{"formula": "the gas-phase dissociative ionization e⁻ + Co(CO)2(NO)(PH3) → Co(CO)2(NO)⁺ + PH3 + 2 e⁻", "xc": "CCSD(T)//ωB97X-D3(BJ)", "remark": "not checked against measurements; some of this molecule's thresholds have a large triples correction", "thermochemical threshold at 0 K [eV]": 9.24}
{"formula": "the gas-phase dissociative ionization e⁻ + Ru(vtms)(CO)3 → Ru(CO)3 + SiMe3(vinyl)⁺ + 2 e⁻", "case": "vtms: vinyltrimethylsilane", "xc": "ωB97M-V//ωB97X-D3(BJ)", "remark": "not checked against measurements", "thermochemical threshold at 0 K [eV]": 10.82}
{"formula": "the gas-phase dissociative electron attachment e⁻ + ZrF4(NCMe) → ZrF3(NCMe) + F⁻", "case": "NCMe: acetonitrile", "xc": "ωB97M-V//ωB97X-D3(BJ)", "remark": "not checked against measurements", "thermochemical threshold at 0 K [eV]": 3.04}
{"formula": "gas-phase dissociative ionization e⁻ + IrCp(vtms)(CO) → IrCp(vtms)⁺ + CO + 2 e⁻", "case": "vtms: vinyltrimethylsilane", "xc": "B2GP-PLYP-D3(BJ)//ωB97X-D3(BJ)", "remark": "not checked against measurements", "thermochemical threshold at 0 K [eV]": 8.71}
{"formula": "gas-phase dissociative electron attachment e⁻ + RuCpEt → RuCp + C2H5⁻", "xc": "CCSD(T)//ωB97X-D3(BJ)", "remark": "not checked against measurements; some of this molecule's thresholds have a large triples correction", "thermochemical threshold at 0 K [eV]": 3.53}
{"formula": "gas-phase dipolar dissociation e⁻ + Cr(C₆H₆)(CO)₃ → Cr(C₆H₆)(CO)₂⁻ + CO⁺ + e⁻", "xc": "ωB97M-V//ωB97X-D3(BJ)", "remark": "not checked against measurements; the double hybrid and the other functionals disagree", "thermochemical threshold at 0 K [eV]": 15.20}
{"formula": "gas-phase dissociative electron attachment e⁻ + CrCp(NH2) → CrCp + NH2⁻", "xc": "CCSD(T)//ωB97X-D3(BJ)", "remark": "not checked against measurements", "thermochemical threshold at 0 K [eV]": 3.23}
{"formula": "gas-phase dissociative electron attachment e⁻ + WO2(NEt2)2 → WO2(NEt2) + NEt2⁻", "xc": "B2GP-PLYP-D3(BJ)//ωB97X-D3(BJ)", "remark": "not checked against measurements", "thermochemical threshold at 0 K [eV]": 3.41}